DFT results

an O vacancy near the interface of SiO2 on Si0.75Ge0.25(001) strained to Si, 5.7 Å into the amorphous SiO2 from interface 1, total charge 0, reaction: Si-Si + H2 → Si-H + H-Si by HSE06 + transition-state theory with a kT/h prefactor (remark: one path at one site in one model; not checked against measurements) → log10 of the zero-point-corrected forward rate per second (at 125 °C) -8.2, log10 of the zero-point-corrected forward rate per second (at 400 °C) 0.7, log10 of the zero-point-corrected reverse rate per second (at 125 °C) -30.6, log10 of the zero-point-corrected reverse rate per second (at 400 °C) -12.6